DFT results

Calculations on the C49 TiSi₂ (100) surface (space group Cmcm) (film thickness 7.0 Å) with LDA (remark: doubtful: it includes the strain energy of another functional's geometry) yield a surface formation energy of 2.38 J/m^2.
Calculations on the WGeSi (100) surface (space group I4mm) (film thickness 6.5 Å) with SevenNet-0 (machine-learned potential) yield a surface formation energy of 1.41 J/m^2.
With PBE, we obtain for the Co₂B (101) surface (space group I4/mcm) (film thickness 8.1 Å) a surface formation energy of 2.69 J/m^2.
Calculations on the TiWGe₂Si₂ (110) surface (space group F222) (film thickness 4.1 Å) with PBEsol yield a surface formation energy of 1.44 J/m^2.
Calculations on the β-Mg₂Si (111) surface (film thickness 18.3 Å) with r²SCAN (remark: doubtful: it includes the strain energy of another functional's geometry) yield a surface formation energy of 0.68 J/m^2.
Calculations on the In₅P₂As₃ (112̄0) surface (space group R3m) (film thickness 8.5 Å) with r²SCAN (remark: doubtful: it includes the strain energy of another functional's geometry) yield a surface formation energy of 0.61 J/m^2.
Calculations on the ScTe₂Sb₃Se (112̄0) surface (space group R3m) (film thickness 6.2 Å) with r2SCAN+D3(BJ)-ATM (remark: doubtful: it includes the strain energy of another functional's geometry) yield a surface formation energy of 0.25 J/m^2.
Calculations on the (001) surface of Zn2C (space group P42/mnm) (6.6 Å film) with PBEsol yield a surface formation energy of 1.39 J/m^2.
Calculations on the B20 CrSi (001) surface (film thickness 4.5 Å) with PBE (remark: doubtful: it includes the strain energy of another functional's geometry) yield a surface formation energy of 1.84 J/m^2.
With SevenNet-0 (machine-learned potential), we obtain for the (100) surface of Sr2ZrTiO6 (space group I4/m) (11.1 Å film) a surface formation energy of 0.91 J/m^2.
Calculations on the Co₂Al₅ (001) surface (space group C2/m) (film thickness 11.9 Å) with PBE (remark: doubtful: it includes the strain energy of another functional's geometry) yield a surface formation energy of 1.10 J/m^2.
Calculations on the SnS (010) surface (space group Pnma) (film thickness 4.0 Å) with SevenNet-0 (machine-learned potential) yield a surface formation energy of 0.17 J/m^2.
Calculations on the PtPdSi₂ (100) surface (space group Pmn2₁) (film thickness 5.3 Å) with PBE yield a surface formation energy of 1.34 J/m^2.
With MACE-MPA-0 (machine-learned potential), we obtain for the In₃P₂As (112̄0) surface (space group P3m1) (film thickness 4.2 Å) a surface formation energy of 0.45 J/m^2.
Calculations on the (110) surface of Sc3Ga2N5 (space group I4/mmm) (8.8 Å film) with PBE (remark: doubtful: it includes the strain energy of another functional's geometry) yield a surface formation energy of 0.98 J/m^2.
Calculations on the wurtzite AlSb (101̄0) surface (space group P6₃mc) (film thickness 3.8 Å) with SCAN (remark: doubtful: it includes the strain energy of another functional's geometry) yield a surface formation energy of 0.52 J/m^2.
With PW91, we obtain for the PdSeS (001) surface (space group P2₁/c) (film thickness 8.5 Å) (remark: doubtful: it includes the strain energy of another functional's geometry) a surface formation energy of 0.49 J/m^2.
With vdW-DF-cx, we obtain for the rutile-type CrO₂ (100) surface (film thickness 8.9 Å) (remark: doubtful: it includes the strain energy of another functional's geometry) a surface formation energy of 1.46 J/m^2.
With LDA, we obtain for the (100) surface of ZrTiSi2 (space group Pmn21) (7.5 Å film) (remark: doubtful: it includes the strain energy of another functional's geometry) a surface formation energy of 2.16 J/m^2.
Calculations on the Si₃C (110) surface (space group Imm2) (film thickness 9.7 Å) with r²SCAN yield a surface formation energy of 1.58 J/m^2.
With EAM (force field), we obtain for the (110) surface of NiCu3 (space group Pmmm) (6.2 Å film) a surface formation energy of 2.19 J/m^2.
Calculations on the (100) surface of Zr4PtZn (space group C2/m) (10.9 Å film) with LDA (remark: doubtful: it includes the strain energy of another functional's geometry) yield a surface formation energy of 2.44 J/m^2.
Calculations on the rhombohedral Sb (0001) surface (space group R3̄m) (film thickness 11.1 Å) with PBEsol yield a surface formation energy of 0.28 J/m^2.
With PBEsol, we obtain for the (110) surface plane of osbornite (TiN) (film thickness 5.9 Å) a surface formation energy of 3.06 J/m^2.
With MEAM (force field), we obtain for the CoPd (101̄0) surface (space group R3̄m) (film thickness 6.2 Å) a surface formation energy of 2.01 J/m^2.
With LDA, we obtain for the (11-20) surface of GeSi2C2Sn (space group P3m1) (6.9 Å film) a surface formation energy of 1.16 J/m^2.
Calculations on the NaYS₂ (112̄0) surface (space group R3̄m) (film thickness 8.0 Å) with PBE yield a surface formation energy of 0.77 J/m^2.
With PBE, we obtain for the InGa₄As₅ (112̄0) surface (space group R3m) (film thickness 6.2 Å) a surface formation energy of 0.54 J/m^2.
Calculations on the ThSbTe (100) surface (space group P4/nmm) (film thickness 6.6 Å) with r2SCAN+SOC (remark: doubtful: it includes the strain energy of another functional's geometry) yield a surface formation energy of 0.83 J/m^2.
Calculations on the Na₃Bi (110) surface (space group Fm3̄m) (film thickness 8.1 Å) with PET-OMAD-S (machine-learned potential) yield a surface formation energy of 0.37 J/m^2.
Calculations on the (11-20) surface of HfZr2NbN4 (space group P-6m2) (6.2 Å film) with PBE (remark: doubtful: it includes the strain energy of another functional's geometry) yield a surface formation energy of 2.51 J/m^2.
Calculations on the GeSe₂ (110) surface (space group I4̄2d) (film thickness 10.7 Å) with LDA (remark: doubtful: it includes the strain energy of another functional's geometry) yield a surface formation energy of 0.59 J/m^2.